Simulation summary

When the reaction Ni(cyclo[C(CHCH3)CHCHCHCH])(EtCp)* → Ni(EtCp)* + cyclo[C(CHCH3)CHCHCHCH]* on Ni/Si-terminated NiSi(111) is calculated with rev-vdW-DF2 (remark: this method missed its lab check; the barrier may be far too high, as the path may not begin at the reactant's lowest pose), the activation energy (Ea) relative to the adsorbed reactant state is 0.51 eV.